First-principles data

Ba<sub>2</sub>Ru<sub>2</sub>O<sub>7</sub> [C2, No. 5] by r²SCAN => volume 15.4 Å³ per atom